Crystal & Space group & System & Functional & Remark & Result \\
\hline
Ag (metallic silver) & Fm$\bar{3}$m & freestanding 3.05 nm thick membrane with (110) surface orientation, made, 21 atomic layers & PBEsol on rescaled r2SCAN geometries & - & Fermi-level DOS per atom 0.287 states/(eV atom) \\
pristine molybdenum (110) surface & - & one impact of a neutral 25 eV F atom, incident along the normal, on a line that passes 0.87 Å from Mo at the top and 0.84 Å from Mo 2.1 Å below the top, slab at 0 K, depths below the host's highest atom, negative above it & r2SCAN molecular dynamics & one trajectory, not a mean & change in potential energy ΔU at t = 21.7 fs 2.30 eV; change in potential energy ΔU at t = 27.5 fs 5.14 eV; change in potential energy ΔU at t = 33.2 fs -1.35 eV; change in potential energy ΔU at t = 38.4 fs 0.13 eV; change in potential energy ΔU at t = 48.9 fs 4.32 eV; change in potential energy ΔU at t = 54.3 fs 5.56 eV \\
dangling bond on twofold Al-coordinated O with H added near the interface between amorphous Al$_2$O$_3$ and a MoS$_2$ monolayer & - & 1.2 Å into the amorphous Al2O3 from interface 1 & HSE06+D3(BJ) & one site in one model; a lower structure may be missing; not checked against measurements & dissociation energy for release of a free H atom, defect charge q = 0 in both initial and final states 5.54 eV; binding energy (positive if bound) relative to a free H atom (Fermi level at mid-gap of monolayer MoS2) 4.79 eV; binding energy (positive if bound) relative to a free H atom (Fermi level at the CBM of monolayer MoS2) 3.73 eV \\
amorphous HfO2 with 6.7 OH per nm² & - & reaction O-H* + Hf(OtBu)4 → O-Hf(OtBu)3* + tBuOH (Hf(OtBu)4 = tetrakis(tert-butoxo)hafnium) at a full inhibitor layer of butanethiol (bound by BuSH + OH* → C4H9S* + H2O; 3.3 per nm²), less one molecule per cell,, 1.19 nm² cell & optB88-vdW//r2SCAN+rVV10 & not checked against measurements; an unconfirmed saddle; one patch of a glass that a learned potential made & transition-state energy relative to the separated reactants -1.01 eV; change in transition-state energy on inhibition, inhibited minus uninhibited, most favourable site on each surface 1.04 eV \\
an extra Cu atom in amorphous As2Se3 & - & charge +1, mean over cells' lowest sites & r2SCAN meta-GGA & a learned potential made the glass; the guest binds to a flaw of the glass in some cells & Bader charge of Cu 0.42 e; total magnetisation 0 μB \\
α-GeTe & R3m & interstitial Ru & r2SCAN+rVV10 & this charge state isn't settled & Bader charge on Ru for defect charge state q = +2 -0.12 e; Bader charge on Ru for defect charge state q = 0 -0.26 e \\
wurtzite AlN with Gd on 8.33% of the cation sites & - & (0001) film at +3% biaxial strain, one quasi-random Al44Gd4N48 cell & r2SCAN meta-GGA & not checked against measurements & c-axis longitudinal speed of sound under open-circuit conditions 9.13 km s⁻¹ \\
InGaZnO$_4$ (indium gallium zinc oxide) & P2/m & zinc on the gallium site neighboring hydrogen at an interstitial site, Ga and Zn ordered in rows, charge 0, Cs symmetry, local vibrational mode: the 3rd highest of 3, a bend or wag of H across its bond to O & r2SCAN meta-GGA & - & fractional contribution of the defect's hydrogen atom to the kinetic energy of the mode 0.91; fraction of the mode's kinetic energy on one O atom 0.97 Å from the defect H atom 0.04 \\